| crystal | space group | case | theory | remark | result |
|---|---|---|---|---|---|
| cubic Y2O3 | Ia-3 | Sn_Y, at the Y site with 6 O neighbors (average distance 2.28 Å), spin moment 1 μB in the -2 charge state and 0 μB in the -3 charge state | HSE06 | one charge is never the lowest (negative U); the host also self-traps holes; such values missed their lab check | emission width at 0 K (hole capture at charge -3) 0.47 eV |
| diamond cubic Si | Fd-3m | (Ga_Si + Al_Si) complex, net magnetization 0 μB (q = 0), 1 μB (q = -1) | DD-r2SCAN | such values missed their lab check | emission width at 0 K (electron capture at charge 0) 0.20 eV; emission width at 0 K (hole capture at charge -1) 0.12 eV |
| w-AlN | - | Co_Al, net magnetization 4 μB (q = 0), 3 μB (q = -1) | HSE06 | such values missed their lab check | emission width at 0 K (electron capture at charge 0) 0.56 eV; emission width at 0 K (hole capture at charge -1) 0.56 eV |
| InGaZnO4 | P2/m | (O_i + Hf_In) complex, ordered-cation cell, In site, coordination number 6 (O), d_avg = 2.19 Å, M = 1 μB (q = 0), M = 0 μB (q = -1) | DD-r2SCAN | one charge is never the lowest (negative U); such values missed their lab check | emission width at 0 K (hole capture at charge -1) 0.49 eV |
| 4H-SiC | P63mc | Sc on Si's site next to vanadium (V, which isn't a vacancy) on Si's site, on the quasi-cubic site of Si and the quasi-cubic site of Si, net spin 1 μB at charge +1 and 0 μB at charge 0, in a metastable form at charge 0 | HISS | such values missed their lab check | emission width at 0 K (electron capture at charge +1) 0.44 eV |
| HfZrO4 | Pc | Ge on Hf's site, net spin 1 μB at charge -1 and 0 μB at charge -2 | HISS | one charge is never the lowest (negative U); the host also self-traps holes; such values missed their lab check | emission width at 0 K (hole capture at charge -2) 0.62 eV |
| m-HfO2 | - | (H_i + v_O) complex, O site surrounded by 3 Hf atoms averaging 2.08 Å away, m_tot(q = +2) = 1 μB, m_tot(q = +1) = 0 μB, q = +2 not in its ground-state configuration | HSE06 | one charge is never the lowest (negative U); the pair isn't bound at some charges; such values missed their lab check | emission width at 0 K (electron capture at charge +2) 0.54 eV |
| cassiterite (SnO2) | - | Ir_Sn, net magnetization 2 μB (q = +1), 1 μB (q = 0) | HSE06 | such values missed their lab check | emission width at 0 K (hole capture at charge 0) 0.48 eV |
| zinc blende BAs | - | Bi_B, net magnetization 0 μB (q = +2), 1 μB (q = +1) | r2SCAN | such values missed their lab check | emission width at 0 K (electron capture at charge +2) 0.12 eV; emission width at 0 K (hole capture at charge +1) 0.12 eV |
| beta-Ga2O3 | C2/m | (v_O + Hf_Ga) complex, on a 6-coordinated Ga (⟨Ga–O⟩ = 2.00 Å) and a 4-coordinated O (⟨O–Ga⟩ = 2.01 Å), M = 1 μB (q = +2) and 0 μB (q = +1), metastable structure at q = +2, +1 | HISS | one charge is never the lowest (negative U); the pair isn't bound at some charges; such values missed their lab check | emission width at 0 K (electron capture at charge +2) 0.51 eV |
| diamond (C) | - | (H_i + S_C) complex, net magnetization 0 μB (q = +1), 1 μB (q = 0) | DD-r2SCAN | such values missed their lab check | emission width at 0 K (electron capture at charge +1) 0.31 eV; emission width at 0 K (hole capture at charge 0) 0.46 eV |
| diamond-cubic Ge | Fd-3m | (v_Ge + B_Ge) complex, net magnetization 1 μB (q = 0), 0 μB (q = -1) | HISS | the spin is unsure; a lower electronic state was found; the pair isn't bound at some charges; such values missed their lab check | emission width at 0 K (electron capture at charge 0) 0.10 eV; emission width at 0 K (hole capture at charge -1) 0.10 eV |
| zinc blende ZnS | F-43m | Co_Zn, net magnetization 3 μB (q = 0), 2 μB (q = -1) | HSE06 | such values missed their lab check | emission width at 0 K (hole capture at charge -1) 0.20 eV |
| β-Si3N4 | P6_3/m | (H_i + Si_N) complex, N site surrounded by 3 Si atoms averaging 1.73 Å away, m_tot(q = +2) = 0 μB, m_tot(q = +1) = 1 μB, q = +1 not in its ground-state configuration | HSE06 | one charge is never the lowest (negative U); the pair isn't bound at some charges; such values missed their lab check | emission width at 0 K (electron capture at charge +2) 0.53 eV; emission width at 0 K (hole capture at charge +1) 0.64 eV |
| low quartz (SiO2) | - | (H_i + S_O) complex, N↑ − N↓ equivalent to 1 μB at q = +2 and 0 μB at q = +1, higher-lying local minimum at q = +1 | HSE06 | the same atoms are lower as another defect; the pair isn't bound at some charges; such values missed their lab check | emission width at 0 K (electron capture at charge +2) 0.61 eV |
| BN | F-43m | N on B's site, net spin 1 μB at charge -1 and 0 μB at charge -2, in a metastable form at charge -1 | HISS | such values missed their lab check | emission width at 0 K (hole capture at charge -2) 0.62 eV |
| alpha-GaN | - | (F_i + Fe_Ga) complex, net magnetization 4 μB (q = 0), 5 μB (q = -1) | DD-r2SCAN | the same atoms are lower as another defect; such values missed their lab check | emission width at 0 K (electron capture at charge 0) 0.50 eV |
| sinoite (Si2N2O) | - | B_Si, net magnetization 1 μB (q = 0), 0 μB (q = -1) | HSE06 | such values missed their lab check | emission width at 0 K (electron capture at charge 0) 0.73 eV |
| zinc blende Si0.5Ge0.5 | - | Au_Si, alloy with ordered site occupancy, spin-only moment 1 μ_B at charge state 0, 0 μ_B at charge state -1 | HISS | the spin is unsure; a lower electronic state was found; such values missed their lab check | emission width at 0 K (electron capture at charge 0) 0.10 eV; emission width at 0 K (hole capture at charge -1) 0.11 eV |
| MgO | Fm-3m | Zn_Mg, net magnetization 1 μB (q = +1), 0 μB (q = 0) | DD-r2SCAN | such values missed their lab check | emission width at 0 K (electron capture at charge +1) 0.66 eV |
| zinc blende InP | - | Ta_In, net magnetization 1 μB (q = +1), 2 μB (q = 0) | HSE06 | such values missed their lab check | emission width at 0 K (electron capture at charge +1) 0.13 eV; emission width at 0 K (hole capture at charge 0) 0.13 eV |
| α-Al2O3 | R-3c | Pt on Al's site, net spin 0 μB at charge +1 and 1 μB at charge 0 | r2SCAN | such values missed their lab check | emission width at 0 K (hole capture at charge 0) 0.74 eV |
| rutile GeO2 | - | Os_Ge, net magnetization 3 μB (q = +1), 2 μB (q = 0) | HISS | the spin is unsure; such values missed their lab check | emission width at 0 K (electron capture at charge +1) 0.57 eV; emission width at 0 K (hole capture at charge 0) 0.56 eV |
| zinc-blende GaAs | F-43m | C on As's site next to a vacancy of Ga, net spin 0 μB at charge 0 and 1 μB at charge -1, in a metastable form at charge -1 | HISS | the same atoms are lower as another defect; the pair isn't bound at some charges; such values missed their lab check | emission width at 0 K (hole capture at charge -1) 0.15 eV |